First-principles data

With HSE06 on r2SCAN geometries, we obtain for a Ga atom (bonded to 5 O; 2.80 Å from the defect) at an O vacancy (charge +2; the missing O was bonded to 2 In, 1 Ga and 1 Zn; nearest metals In at 2.3 Å, Zn at 2.4 Å, In at 2.5 Å, Ga at 2.8 Å and Zn at 3.3 Å) in am-InGaZnO₄ (remark: such values missed their lab check; a learned potential made the glass) a ⁷¹Ga C_Q of 22.3 MHz.